Calculated properties

BaZn<sub>7</sub>Pd<sub>8</sub>F<sub>48</sub> [P-1] / r²SCAN0 / magnetic moment: 0.00 μB per atom
LiRhAl<sub>2</sub> [P-3m1] / DFT (r2SCAN) / formation energy: -0.64 eV per atom
NaPdSn(101) slab [Pnma] / DFT (r2SCAN) / adsorption energy of whole CO2 in r2SCAN: -1.01 eV
Ca<sub>3</sub>C<sub>16</sub>Br<sub>2</sub> [R-3m] / r²SCAN+rVV10 / formation energy: -0.37 eV per atom
Ba2Mo2O4(OH)F7 [P1] / DFT (r2SCAN) / depth of the self-trapped hole's level: 3.45 eV / hole self-trapping energy: 1.39 eV
BaBeSiO<sub>2</sub>F<sub>4</sub> [P-1] / DFT (r2SCAN) / magnetic moment: 0.00 μB per atom
MgV<sub>3</sub>O<sub>6</sub>(11-2) slab [P1] / r²SCAN+U+rVV10 / surface energy: 1.15 J/m²
Cu<sub>3</sub>AsTe<sub>4</sub> [P-43m] / DFT (r2SCAN) / formation energy: -0.06 eV per atom
Hf<sub>3</sub>N<sub>4</sub>H<sub>2</sub> [R-3m] / DFT (r2SCAN) / surface energy of the lowest termination of the easiest face: 0.10 J/m² / work function of the lowest termination of the easiest face: 1.91 eV
silver sesquioxide [Fdd2], no spin / hybrid DFT (HSE06) / calculated band gap: 1.95 eV
Co3GaGe2 [P6/mmm] / DFT (r2SCAN) / formation energy: -0.12 eV per atom
CaPt<sub>5</sub> [P6/mmm], neutral calcium-site vacancy / DFT (r2SCAN) / energy of a vacancy of the least electronegative element: 5.15 eV / change of the net moment by a vacancy: 0.00 μB
Sr<sub>5</sub>Ta<sub>6</sub>O<sub>20</sub> [P-1] / DFT (r2SCAN) / shear modulus: 69 GPa / Young's modulus: 174 GPa
ZnAl<sub>32</sub>Sn<sub>15</sub>Te<sub>16</sub> [P-4] / HSEsol / volume: 29.6 Å³ per atom
Hf<sub>18</sub>Si<sub>19</sub> [Pmmn] / DFT (r2SCAN) / shear modulus: 102 GPa / Young's modulus: 251 GPa
CsIrO<sub>3</sub> [P6<sub>3</sub>/mmc] / a learned potential, on slabs that it relaxed and DFT didn't / mean surface energy of the equilibrium shape, from slabs that a learned potential relaxed and DFT didn't: 0.39 J/m² / share of the equilibrium shape on its main form of face, from slabs that a learned potential relaxed and DFT didn't: 77 % / flatness of the equilibrium shape, from slabs that a learned potential relaxed and DFT didn't: 1 / elongation of the equilibrium shape, from slabs that a learned potential relaxed and DFT didn't: 3.08 / sphericity of the equilibrium shape, from slabs that a learned potential relaxed and DFT didn't: 0.81
La<sub>4</sub>RhTe<sub>3</sub> [P2/c] / r²SCAN+rVV10 / volume: 32.7 Å³ per atom
inverse perovskite Ba<sub>3</sub>SiO, lanthanum atom occupying a barium lattice site / r²SCAN+rVV10, against HSE06's band edges / La's donor level below the conduction-band bottom: 0.31 eV / defect's deepest level, from the nearer band edge: 0.16 eV
MgAl2Ta2WN6 [Cmcm] / DFT (r2SCAN) / volume: 9.5 Å³ per atom
LaNd<sub>2</sub>O<sub>4</sub> [R-3m] / DFT (r2SCAN) / volume: 16.2 Å³ per atom
YV<sub>3</sub>O<sub>6</sub> [C2/m] / r²SCANh / volume: 11.9 Å³ per atom
ScAlO3 [P63/mmc] / hybrid DFT (HSE06) / magnetic moment: 0.00 μB per atom
Ca<sub>2</sub>CdO<sub>3</sub> [C2/m] / hybrid DFT (HSE06) / calculated least direct gap: 4.27 eV / calculated band gap with spin-orbit coupling: 4.00 eV
CaSn<sub>2</sub>Bi [Cmcm] / r²SCAN+rVV10 / calculated band gap: 0.00 eV
hafnium(III) nitride [P6<sub>3</sub>/mmc] / DFT (r2SCAN) / shear modulus: 190 GPa / Young's modulus: 463 GPa; vs experiment: HfN (Fm-3m): shear modulus 141 GPa (isotropic average); HfN (rock salt, Fm-3m): Young's modulus 411 GPa
TmTiO3Cl [C2/m] / DFT (r2SCAN) (remark: 4f moments left out) / magnetic moment: 0.00 μB per atom
Y<sub>4</sub>RhPd<sub>15</sub> [P4/mmm] / DFT (r2SCAN) (remark: the magnetic order is undecided) / largest atomic moment: 0.56 μB / magnetisation: 0.02 T / size of the spin polarisation at Fermi level: 3 % / lead of parallel spins over the best other order: 0.0 meV per magnetic atom
BaCaSn<sub>2</sub> [P2<sub>1</sub>/m] / DFT (r2SCAN) / density: 4.92 g/cm³ / energy above competing phases: 23 meV/atom / cohesive energy: 3.44 eV/atom / states at Fermi level: 0.39 per eV per atom
spinel zinc thiochromite [Fd-3m] / hybrid DFT (HSE06) / calculated band gap: 1.68 eV
Al<sub>35</sub>NbN<sub>36</sub> [P3m1] / DFT (r2SCAN) / formation energy: -1.57 eV per atom
Be3WN4 [I-42m] / DFT (r2SCAN) / formation energy: -0.95 eV per atom
SrCaEr<sub>6</sub>Ir<sub>14</sub>Si<sub>14</sub> [Pmm2] / DFT (r2SCAN) / elongation of the equilibrium shape: 1.02 / flatness of the equilibrium shape: 1.43 / share of the equilibrium shape on its main form of face: 39 % / mean surface energy of the equilibrium shape: 1.77 J/m² / formation energy of a 5 nm particle: -0.843 eV per atom / sphericity of the equilibrium shape: 0.89